First-principles data

PBEsol gives the Bi_Ag defect in AgPd2Te4 (Fd-3m, cubic) (substitution level 1/8) (remark: doubtful) a substitutional energy of 0.45 eV. rVV10 gives the Bi_Te defect in HfSTe (P-3m1, trigonal) (substitution level 1/8) a near-Fermi-level density of states (DOS, window half-width ≈ 0.4 eV) of 0.348 states/eV per atom. HISS predicts that the Cr_Al defect in Al2C3Ti5 MAX phase (substitution level 1/8) has a near-Fermi-level density of states (DOS, window half-width ≈ 0.4 eV) of 0.274 states/eV per atom, a spin polarization near E_F of 1.97 %, a total spin moment per cell of 3.65 Bohr magnetons and a maximum local spin moment of 4.077 Bohr magnetons. r2SCAN gives the Au2Bi2Ge(010) surface (P-1, triclinic) (12.0 Å thick) a WF of 4.13 eV. rev-vdW-DF2 predicts that the Vac_Sb⁰ defect (site 1 of 2) in BiSb2ScTe6 (Cm, monoclinic) (cell size N_atoms = 30) (remark: doubtful) has a total spin moment per cell of 0.368 Bohr magnetons and a maximum local spin moment of 0.039 Bohr magnetons. HSE06 predicts that a neutral Al-on-As antisite (next to 2 Al and 2 In) in InAl4P2As3 (I-4m2) (30-atom cell, from the pure elements) (remark: doubtful: it includes the strain energy of another functional's geometry) has an energy of formation of 3.54 eV. r2SCAN predicts that the (010) surface of Ag3Zn2F8 (C2/m) (9.6 Å film) (remark: doubtful: it includes the strain energy of another functional's geometry) has a surface energy σ of 0.40 J m-2. HSE06 gives the Vac_N⁰ defect in InNScZr2 (P4/mmm, tetragonal) (cell size N_atoms = 30) a near-Fermi-level density of states (DOS, window half-width ≈ 0.4 eV) of 0.521 states/eV per atom. HSE06 gives the Au3Mg8Sn2(010) surface (Cmmm, orthorhombic) (6.8 Å thick) a near-Fermi-level density of states (DOS, window half-width ≈ 0.2 eV) of 0.322 states/eV per atom. rMS-RPBEl predicts that the Ta_Ti⁰ defect in B6TaTi2 (P-31m, trigonal) (54-atom supercell, elemental reference states) (remark: doubtful: it includes the strain energy of another functional's geometry) has an energy of formation of 1.27 eV. MVS predicts that the AuBaNiP(100) surface (P4/nmm, tetragonal) (3.9 Å thick) has an electron affinity (EA) of 4.28 eV. EAM (force field) gives the AgAl(110) surface (P4/mmm, tetragonal) (10.1 Å thick) a surface energy σ of 0.98 J m-2. TASK gives the Ge_Al defect in AlCo2Ta2 (P4/mbm, tetragonal) (substitution level 1/6) a near-Fermi-level density of states (DOS, window half-width ≈ 0.4 eV) of 0.520 states/eV per atom. r2SCAN gives the Al_Li defect in ferroelectric lithium tantalate (substitution level 1/8) (remark: doubtful: the moment doesn't fit the electron count, so bands are partly filled on this k-mesh) a total spin moment per cell of 0.738 Bohr magnetons and a maximum local spin moment of 0.082 Bohr magnetons. PBEsol gives the Hf_W defect in Fe3SiW2 (P6_3/mmc, hexagonal) (25% Hf doping) a near-Fermi-level density of states (DOS, window half-width ≈ 0.4 eV) of 1.053 states/eV per atom, a spin polarization near E_F of -22.77 %, a total spin moment per cell of 7.968 Bohr magnetons and a maximum local spin moment of 1.448 Bohr magnetons. PET-MAD-S 1.6 (machine-learned potential) gives CMo3N5NbW2 (Pm, monoclinic) a VRH shear modulus G of 129.4 GPa, a Young's modulus (Voigt–Reuss–Hill average) of 336.8 GPa, a maximum zone-centre vibrational frequency of the computational cell of 569.1 cm-1, a NbW5CN5–NbMo5CN5 mixing energy (Pm endmembers as reference) of -7.139 meV per atom, a Poisson's ratio (Voigt–Reuss–Hill average) of 0.301 and a speed of sound (longitudinal, polycrystalline) of 6.389 km/s. LDA gives the Cl_S defect (next to 3 Sn) in HfS2Se6Sn3 (Pm, monoclinic) (substitution level 1/8) a calculated energy of the lowest unoccupied state relative to the highest occupied state of 0.000 eV. r2SCAN+rVV10 predicts that CdI4Pb (C2/m, monoclinic) has an electron band mass of 0.41 m₀. PBEsol predicts that the Na_Mg defect in F6MgPd (R-3, rhombohedral) (substitution level 1/4) has a total spin moment per cell of 1 Bohr magnetons and a maximum local spin moment of 0.124 Bohr magnetons. EAM (force field) gives Ag7CuAu (Cm) a VRH shear modulus G of 32.54 GPa, a Young's modulus (Voigt–Reuss–Hill average) of 88.90 GPa, a maximum zone-centre vibrational frequency of the computational cell of 179.4 cm-1, an Ag7Cu2–Ag7Au2 mixing energy (C2/m endmembers as reference) of -10.26 meV per atom, a Poisson's ratio (Voigt–Reuss–Hill average) of 0.366 and a speed of sound (longitudinal, polycrystalline) of 3.687 km/s. r2SCAN predicts that the Vac_B⁰ defect (3-fold site) in B2CaS4 (Cc, monoclinic) (cell size N_atoms = 42) (remark: doubtful: the result may have an error that comes from the set-up or the analysis) has a maximum local spin moment of 0.268 Bohr magnetons. PBEsol gives the (110) surface of HfTiMnRh (P4mm) (8.7 Å film) a surface energy σ of 2.47 J m-2. PET-MAD-S 1.6 (machine-learned potential) gives Pb4SnSe4Te (R-3m) an average volume per atom of 30.3 Å3/atom. HSEsol gives MgSeSiTe3Tl2 (Cm, monoclinic) an electron band mass of 0.33 m₀.